Measurements on ReO2 (Pbcn) find a formation enthalpy of -449 kJ/mol (orthorhombic, 298 K). When β-rhenium(IV) oxide is calculated with r²SCAN, the formation energy is -1.6 eV atom⁻¹.
We ran r²SCAN on Ca3Co3N5 (P-1) and found that its formation energy is -0.5 eV atom⁻¹.
We ran r2SCAN+U on Co₃O₅F (P2/m, #10) and found that its formation energy is -1.1 eV atom⁻¹.
When Ni₅Rh₅Pt₂ (C2/m, #12) is calculated with r²SCAN, the formation energy is 0.0 eV atom⁻¹.
We ran r2SCAN+rVV10 on Cs₃Cu₂Cl₅ (Pnma, #62) and found that its formation energy is -1.7 eV atom⁻¹.
We ran r2SCAN+rVV10 on K6TaAs4 (P63mc) and found that its formation energy is -0.6 eV atom⁻¹.
We ran r²SCAN on Y₂Os₂Ge₂B (C2/m, #12) and found that its formation energy is -0.7 eV atom⁻¹.
When Gd₃Mg₃CuGa₂ (P-62m, #189) is calculated with r²SCAN, the formation energy is -0.4 eV atom⁻¹.
When RbSiTe₃ (P-1, #2) is calculated with r2SCAN+rVV10, the formation energy is -0.5 eV atom⁻¹.
When Fr2NiBr5 (I4mm) is calculated with r2SCAN+U+rVV10, the formation energy is -1.2 eV atom⁻¹.
We ran r2SCAN+U on Sr2FeAl3O8 (P21) and found that its formation energy is -3.1 eV atom⁻¹.
When Ce8Gd2O19 (P-4m2) is calculated with r²SCAN, the formation energy is -3.7 eV atom⁻¹.
We ran r²SCAN on Li₄Bi₂O₅ (P-1, #2) and found that its formation energy is -1.7 eV atom⁻¹.
We ran r²SCAN on Mg₆RhAu₅ (Cmmm, #65) and found that its formation energy is -0.6 eV atom⁻¹.
We ran r²SCAN on Lu₃Au₃Sb₄ (I-43d, #220) and found that its formation energy is -0.8 eV atom⁻¹.
We ran r2SCAN+rVV10 on Fr₂SeI₄ (I4/mmm, #139) and found that its formation energy is -1.0 eV atom⁻¹.
When TlPbVBr₆ (P312, #149) is calculated with r2SCAN+U+rVV10, the formation energy is -1.0 eV atom⁻¹.
We ran r2SCAN+rVV10 on InAlF₆ (C2/m, #12) and found that its formation energy is -3.3 eV atom⁻¹.
We ran r²SCAN on EuNp4N5 (R-3m) and found that its formation energy is -1.5 eV atom⁻¹.
When Fe2Ni9Sb (P4/mmm) is calculated with r²SCAN, the formation energy is -0.1 eV atom⁻¹.
When Zr₈Ti (I4/mmm, #139) is calculated with r²SCAN, the formation energy is 0.1 eV atom⁻¹.
When K2TeOF4 (Cmcm) is calculated with r²SCAN, the formation energy is -2.4 eV atom⁻¹.
When Rb₃Cu₂HgCl₉ (P-3m1, #164) is calculated with r2SCAN+U+rVV10, the formation energy is -1.4 eV atom⁻¹.
We ran r²SCAN on MgNb₂Rh₂ (P4/mbm, #127) and found that its formation energy is -0.3 eV atom⁻¹.
We ran r2SCAN+rVV10 on NaLi₂ICl₆ (P1, #1) and found that its formation energy is -1.3 eV atom⁻¹.
We ran r2SCAN+rVV10 on Fr₃Sb₂Br₉ (P-3m1, #164) and found that its formation energy is -1.3 eV atom⁻¹.
When TlIn₂UBr₈ (P2/m, #10) is calculated with r2SCAN+rVV10, the formation energy is -1.1 eV atom⁻¹.
When Tl₃InNp₂S₆ (C2/m, #12) is calculated with r2SCAN+rVV10, the formation energy is -1.2 eV atom⁻¹.
When Ti6RuSi2 (P-62m) is calculated with r²SCAN, the formation energy is -0.6 eV atom⁻¹.
When CsMo₂O₂(PO₄)(P₂O₇) (P2/c, #13) is calculated with r2SCAN+U, the formation energy is -2.3 eV atom⁻¹.
We ran r²SCAN on Sc₃Ni₇B₂ (R-3m, #166) and found that its formation energy is -0.5 eV atom⁻¹.
We ran r²SCAN on ScMgAu (P6₃/mmc, #194) and found that its formation energy is -0.7 eV atom⁻¹.